First-principles data

crystal & symmetry & case & theory & remark & result \\
\hline
Al3Pd4Hf & R-3m & (11-20)-oriented surface, 11.0 Å thick & r2SCAN & - & electron work function 4.46 eV \\
In2Sc3Y3N8 & R-3m & oxygen on the nitrogen site (site 3 of 4), sublattice concentration 1/24 & HSE06 & doubtful: it includes the strain energy of another functional's geometry & substitutional energy -2.63 eV \\
KTeOF3 & P21 & neutral F vacancy (site 1 of 3), 24-atom cell, from the pure elements & mBEEF & doubtful: it includes the strain energy of another functional's geometry & E_form 4.43 eV \\
Y3CTe & Cmcm & gadolinium on the yttrium site (14-fold site), sublattice concentration 1/18 & r2SCAN & doubtful & total magnetic moment per cell 7.214 μB \\